Compound, Symmetry, Method, Remark, Result
Ir4Rh5Ni, "P4/mmm, no. 123", BEEF-vdW, -, density of states N(E) averaged over approximately EF ± 0.2 eV 1.291 states/eV per atom
Sr2IrRhZn4, "Amm2, no. 38", LDA, -, density of states N(E) averaged over approximately EF ± 0.2 eV 0.499 states/eV per atom
Mn7CuN2, "P4/mmm, no. 123", BEEF-vdW, doubtful, density of states N(E) averaged over approximately EF ± 0.2 eV 0.848 states/eV per atom; spin polarization P close to the Fermi level -36.56 %; largest single-site spin moment (m_max) 2.955 μB
Ti5Te4, "I4/m, no. 87", r²SCAN, -, density of states N(E) averaged over approximately EF ± 0.2 eV 0.725 states/eV per atom